Calculations on MoO2Cl2 on clean amorphous HfO2 (adsorbed as the whole molecule, 0.84 per square nanometre) with HSE06-D3//r2SCAN+rVV10 (remark: not checked against measurements; one small patch, and a learned potential made the glass) yield an E_slab+ads − E_slab − E_ads,free of -3.23 eV. With HSE06 (partly with r2SCAN force constants) + T-matrix, we obtain for a Ga-for-Zr substitution (Ga_Zr) in baddeleyite (ZrO2) (q = -1) (remark: not checked against measurements; the defect's scattering is probably a little low; a charged defect's resonance can depend on the cell's size; the host's anharmonic force constants fit less well than usual) a lowest resonance frequency of phonon scattering from scattering phase shifts, sharp and broad resonances alike of 3.0 THz. With r2SCAN+rVV10, we obtain for a freestanding (0001)-oriented film of wurtzite ZnO (P63mc, 7 cation layers thick) (2×2 surface cell, positive face with 2 OH⁻ added, negative face with 2 H⁺ added, 1 Be replacing Zn per 36 Å² cell, located in the positive face's outermost cation layer) (remark: not checked against measurements) a solution energy (taking up wurtzite BeO and giving off wurtzite ZnO) of 0.543 eV per Be. With ωB97X-D3(BJ), we obtain for gaseous NbF5(SMe2)⁻ (doublet, anion of: (dimethyl sulfide)pentafluoroniobium) a Hirshfeld atomic charge of Nb of 0.69 e, a minimum Hirshfeld atomic charge q(F) of -0.40 e, a most positive F net atomic charge by Hirshfeld partitioning of -0.32 e, a Hirshfeld partial charge on the dimethyl sulfide ligand of 0.07 e, a Hirshfeld spin density on Nb of 0.81 and a lowest Hirshfeld spin population (Nα − Nβ) on one F atom of 0.00. With HSE06, we obtain for a Sn–O defect pair (Sn_Si–O_i) in alpha-quartz SiO2 (minimum-energy configuration at every charge state) (remark: not checked against measurements) a minimum principal component of the elastic dipole tensor for q = 0 (positive = expansive) of 0.6 eV, an intermediate eigenvalue of the elastic dipole tensor in charge state 0 (positive for lattice expansion) of 5.8 eV and a P1 in the 0 charge state (elastic dipole principal values ordered P1 ≥ P2 ≥ P3, positive for dilatation of the crystal) of 9.3 eV. Calculations on interstitial H in non-crystalline SnO2 (156-atom supercell, sample 6, EF at the CBM, referenced to ½H2) with HSE06 (relaxed in HSE06) (remark: a learned potential made the glass; the activation energy is too high, to judge by measurements on In-Ga-Zn oxides) yield an E_f + Em (lowest formation energy, long-range migration barrier), q = +1 of -0.52 eV. Calculations on an O atom (bonded to 1 Ga and 2 Zn; 3.75 Å from the defect) at an O vacancy (charge +2; the missing O was bonded to 4 Zn; nearest metals Zn at 2.4 Å, Zn at 2.5 Å, Zn at 2.7 Å, Zn at 2.8 Å and Zn at 3.2 Å) in amorphous ternary oxide containing gallium and zinc in a mole ratio of 1 to 2 with LAK on r2SCAN geometries (remark: such values missed their lab check; a learned potential made the glass) yield a ¹⁷O NMR quadrupolar coupling parameter C_Q of 4.85 MHz. Calculations on SiCl4 adsorbed on Ni/Si-terminated NiSi(111) precovered with 1.9 ethylcyclopentadienyl groups per square nanometre (A = 1.54 nm²) with RPBE//rev-vdW-DF2 (remark: the same calculation in rev-vdW-DF2 missed its lab check on clean surfaces) yield a chemisorption or physisorption energy (negative if bound) of 0.20 eV. Calculations on Al(CH3)3 adsorbed on Al-terminated RuAl(100) precovered with 1.9 chd per nm² (1.61 nm² cell, chd: 1,3-cyclohexadiene) with rev-vdW-DF2 (remark: this method missed its lab check on clean surfaces) yield a chemisorption or physisorption energy (negative if bound) of -1.54 eV. With transition-state theory with Eckart tunneling on r2SCAN-D4//ωB97X-D3(BJ), we obtain for the gas-phase protolysis Cu(P(CH3)3)Cp + HCOOH → Cu(P(CH3)3)(HCOO) + CpH (remark: the same calculation in ωB97M-V missed its lab check on rates) a decadic logarithm of the reaction rate constant in cm³ per molecule per second at 100 °C in the high-pressure limit of -14.3, a decadic logarithm of the reaction rate constant in cm³ per molecule per second at 200 °C in the high-pressure limit of -14.2, a decadic logarithm of the reaction rate constant in cm³ per molecule per second at 300 °C in the high-pressure limit of -14.1 and a decadic logarithm of the reaction rate constant in cm³ per molecule per second at 400 °C in the high-pressure limit of -14.0. Calculations on a free-standing (010) nanofilm (thickness 1.7 nm) of orthorhombic HfSi2 [Cmcm] (11 atomic planes, Si termination top and bottom, bulk-truncated d12(Si–Hf) = 2.10 Å, 300 K, I ∥ [100]) with RPBE on rescaled r2SCAN geometries (remark: not checked against measurements) yield a ballistic electrical conductance per unit width with a rigid -0.2 eV shift of the Fermi level of 13.1 G₀/nm, a ballistic electrical conductance per unit width with a rigid -0.1 eV shift of the Fermi level of 12.8 G₀/nm, a ballistic electrical conductance per unit width with a rigid +0.1 eV shift of the Fermi level of 12.1 G₀/nm and a ballistic electrical conductance per unit width with a rigid +0.2 eV shift of the Fermi level of 11.8 G₀/nm. With RPBE//rev-vdW-DF2, we obtain for PH2(ads) → PH(ads) + H(ads) on the Cu(111) surface (remark: not checked against measurements) a reaction energy with each species adsorbed separately of 0.02 eV. Calculations on an O atom (neighbours Zn at 1.88 Å (which has 4 O), In at 2.10 Å (5 O), In at 2.13 Å (5 O)) in amorphous In-Zn oxide (In:Zn = 1:2) (defect-free, quenched sample 4) with r2SCAN ΔSCF (remark: not checked against measurements; a learned potential made the glass) yield an O 1s core-level binding energy shift relative to the O average in the defect-free film of 0.08 eV. With rev-vdW-DF2//r2SCAN+rVV10, we obtain for the reaction N-H* + Cu(acac)2 → N-Cu(acac)* + Hacac (first ligand exchange) on β-Si3N4(0001) terminated with 6.0 NH2 and 6.0 NH groups per nm² (surface supercell of 1.50 nm²) (remark: r2SCAN+rVV10 missed its lab check on barriers; a higher saddle may lie on the way; the saddle covers only a later part of the step) an activation barrier from the adsorbed state of 0.85 eV, an ETS relative to separated reactants of 0.00 eV and an energetic span of the reaction path, desorption included (largest rise from any state to a later one) of 1.36 eV. With HSE06+D3(BJ), we obtain for the N-decorated V_O near the interface of amorphous Al2O3 on SnO(001) (2.7 Å from interface 1 on the SnO side) (remark: one site in one model) a spin-only total magnetic moment of the supercell, charge state -1 of 0.00 Bohr magnetons, a nearest-neighbour distance of the N atom (N–Sn), q = -1 of 2.140 angstrom and an IAO charge of the N atom, charge state -1 of -0.99 e. Calculations on N on O's site in θ-Al2O3 [C2/m] (on the O site with 3 Al neighbours at a mean 1.79 Å, net spin 1 μB at charge 0 and 0 μB at charge -1, in a metastable form at charge -1) with HSE06 yield a ΔQ (0/-1) of 1.34 amu^½ Å and a maximum atomic displacement between charge states 0 and -1 of 0.15 angstrom. With PBEsol, we obtain for the band of the torsion of SH bonded to Ge (one mode per cell) at the reacting site before the step S-H* + HfCl4 → S-HfCl3* + HCl on Ge(100)-(2×1) with 0.5 ML SH and 0.5 ML H (one of each on every dimer, SH all on one side of the row) (simulation cell of 1.3 nm²) (remark: not checked against measurements; rough, from few k-points) an infrared intensity per cell, sum of the two in-plane polarizations of 3.2 km/mol. With r2SCAN, we obtain for substitutional Rh solute on the Hf site at the (0001) deformation fault (I2) in hexagonal Hf [P63/mmc] (remark: not checked against measurements; a lower structure may be missing) a segregation energy at the site closest to the fault plane (negative = bound) of -0.078 eV and a segregation energy at the lowest-energy site near the fault (negative = bound) of -0.179 eV. Calculations on a free-standing (001) nanofilm (thickness 1.14 nm) of tetragonal TaP [I41md] (8-atomic-layer asymmetric slab, ordered N adsorption on the Ta-terminated top side at 9 × 10¹⁴ atoms/cm², 300 K, conduction along the high-conductance in-plane <100> axis) with PBEsol + non-self-consistent spin-orbit coupling on rescaled r2SCAN geometries (remark: not checked against measurements) yield a conductance per unit width in the ballistic limit of 6.02 G₀/nm, a ballistic conductance per unit cross-sectional area of 0.411 ×10¹⁵ S/m², a per-area ballistic conductance ratio (G/A)/(G/A)_bulk of 11.5 and a conductivity normalised by its bulk value at the same constant τ of 10.8. Calculations on the aqueous conversion of [Sr(C5H7O2)(OH)(H2O)5] (distorted dodecahedral, singlet, ligand bound by 2 carbonyl O) to [Sr(C5H7O2)(OH)(H2O)4] (capped trigonal prismatic, singlet, ligand bound by 2 carbonyl O) (balanced by liquid water; ligand, in any protonation state: acetylacetonate) with ωB97M-V/SMD//B3LYP-D4 with no outer waters (remark: not checked against measurements) yield a standard Gibbs free energy change at 25 °C of 0.1 kJ/mol. Calculations on the second transition state in the aqueous cleavage of the Si-O bond of Si(OH)3-OAs(OH)2 (a cluster model of arsenic-doped oxide) by F⁻ with NH4⁺ (3 further explicit waters, etchant at 1 mol/L, its parts already together, associative path; at this point: Si-O breaks) with ωB97M-V/SMD//B3LYP-D4 yield a WBI of the Si–O bond to the leaving group of 0.25, an IAO atomic charge at the Si centre of 1.91 e and an IAO charge on the leaving O of -0.94 e. With r2SCAN-D4//ωB97X-D3(BJ), we obtain for the gas-phase WO(CH3)3Cl···Al(CH3)3 adduct formed prior to ligand exchange to WO(CH3)4 and Al(CH3)2Cl (in the singlet electronic state) (remark: not checked against measurements) a relative enthalpy at 298 K (vs. separated reactants) of -63.2 kJ/mol. With dielectric-dependent r2SCAN hybrid on r2SCAN geometries, we obtain for Cu interstitial at the Al-core 30° Shockley partial dislocation in cubic AlAs [F-43m] (Burgers vector 1/6⟨112⟩, line along ⟨110⟩, glide plane (111), core structure: glide set, with its core atoms paired along the line, one defect per 16.1 Å of line) (remark: the same calculation in r2SCAN missed its lab check in Si; includes the potential of a charged line, which depends on the cell) an Eb to the dislocation (q = +1, Eb > 0 attractive) of 0.50 eV. With r2SCAN with half a core hole, we obtain for an O atom (neighbours Ga at 1.84 Å (which has 4 O), Zn at 1.92 Å (4 O), Zn at 2.01 Å (4 O)) in amorphous ternary oxide containing gallium and zinc in a mole ratio of 1 to 1 (quenched, defect-free, sample ID 6, 1 eV broadening applied, energy calibrant: measured ZnO peak) (remark: not checked against measurements; a learned potential made the glass) an oxygen K-edge photoabsorption cross section at peak 1 of 2 of 0.80 Mb and an O K-edge XANES peak height (absolute cross section, 2nd of 2 peaks) of 1.34 Mb.